tetragonal Li₂MgSiSe₄ (space group I4̄2m, #121) by r2SCAN+rVV10 -> shear modulus μ 17 GPa, elastic modulus (E) 45 GPa